Calculated properties

r2SCAN+D3(BJ)-ATM gives the La$_{Hf}^{0}$ defect in LaHfRh$_{2}$ (No. 123) (supercell of 32 atoms) a near-Fermi-level density of states (DOS, window half-width ≈ 0.4 eV) of 0.721 states/eV per atom. r2SCAN+D3(BJ)-ATM gives Pd$_{6}$Ag$_{2}$Ge (No. 189) a near-Fermi-level density of states (DOS, window half-width ≈ 0.4 eV) of 0.461 states/eV per atom.